At the TM level, Cu1 Hf1 Mo1 Ti1 [P4mm] (lattice parameters set to HfTiMoPd values) shows a density of electronic states g(E) within roughly 0.2 eV on either side of the Fermi level of 0.962 states/eV per atom and an average electron speed at the Fermi level of 3.424 10⁵ m/s. According to r²SCAN, Al1 Nb1 Ti1 [P63/mmc] ([11-20], [1-100] shear strain component = +3.6%) has a density of electronic states g(E) within roughly 0.2 eV on either side of the Fermi level of 0.430 states/eV per atom, an energy relative to the unstrained structure of 5.815 meV atom⁻¹ and a τ_shear of 3.057 GPa. According to r2SCAN-L, indium(I) selenide [P-3m1] has a density of electronic states g(E) within roughly 0.2 eV on either side of the Fermi level of 0.272 states/eV per atom and an average electron speed at the Fermi level of 7.467 10⁵ m/s. According to HSE, Pb2Ge3C [Cm] has a density of electronic states g(E) within roughly 0.2 eV on either side of the Fermi level of 0.081 states/eV per atom. At the GGA-PBEsol level, D03 Cu3Al (-1% biaxial strain parallel to (111)) shows a density of electronic states g(E) within roughly 0.2 eV on either side of the Fermi level of 0.263 states/eV per atom, an average electron speed at the Fermi level of 11.76 10⁵ m/s, an energy relative to the unstrained structure of 2.663 meV atom⁻¹ and a half-trace of the in-plane stress tensor (compression negative) of -3.650 GPa. At the HSE12s level, SrAuSi [I-4m2] shows a density of electronic states g(E) within roughly 0.2 eV on either side of the Fermi level of 0.529 states/eV per atom. At the r²SCAN level, manganese aluminum [Pm-3m] shows a density of electronic states g(E) within roughly 0.2 eV on either side of the Fermi level of 0.505 states/eV per atom, an average electron speed at the Fermi level of 5.535 10⁵ m/s, a spin polarization near EF of -42.37 % and a maximum atom-resolved spin moment of 3.427 μB. Experimentally, MnAl (τ, P4/mmm) has an ordered moment of 1.94 μB (for Mn). At the GGA-PBEsol level, As4 B1 Ga2 In1 [R3m] ((0001) in-plane biaxial strain of -2.4%, no out-of-plane cell relaxation) shows a density of electronic states g(E) within roughly 0.2 eV on either side of the Fermi level of 0.039 states/eV per atom, an energy relative to the unstrained structure of 13.65 meV atom⁻¹ and a half-trace of the in-plane stress tensor (compression negative) of -4.434 GPa. According to DFT-LDA, Se4 V1 [P4/mcc] (lattice parameters set to NbSe4 values) has a density of electronic states g(E) within roughly 0.2 eV on either side of the Fermi level of 0.368 states/eV per atom. At the r2SCAN+rVV10 level, Mn1 Pb1 Sc1 [P63/mmc] shows a density of electronic states g(E) within roughly 0.2 eV on either side of the Fermi level of 0.844 states/eV per atom, a spin polarization near EF of -48.70 % and a maximum atom-resolved spin moment of 3.919 μB. At the rVV10 level, Hf1 Mo2 Se5 Te1 [Cm] shows a density of electronic states g(E) within roughly 0.2 eV on either side of the Fermi level of 0.310 states/eV per atom, a modulus of rigidity (Hill average) of 19.05 GPa, a Young's modulus (Voigt–Reuss–Hill average) of 49.16 GPa and a Hill-averaged Poisson ratio of 0.290. According to r²SCAN, Ag1 La5 [P4/mmm] has a density of electronic states g(E) within roughly 0.2 eV on either side of the Fermi level of 1.387 states/eV per atom. At the r²SCAN level, Pd2 Sc3 Si1 Zn3 [P-62m] (remark: doubtful) shows a density of electronic states g(E) within roughly 0.2 eV on either side of the Fermi level of 0.456 states/eV per atom. At the BEEF-vdW level, Ag1 Hf1 Pd1 [P4/nmm] (remark: doubtful: the average over energy may be far from the value at the Fermi level itself, and can even change the other way) shows a density of electronic states g(E) within roughly 0.2 eV on either side of the Fermi level of 0.568 states/eV per atom. According to GGA-PBEsol, Al1 Hg3 La1 [I4mm] has a density of electronic states g(E) within roughly 0.2 eV on either side of the Fermi level of 0.423 states/eV per atom. At the HSE level, CaTaGe [P4/nmm] shows a density of electronic states g(E) within roughly 0.2 eV on either side of the Fermi level of 0.388 states/eV per atom.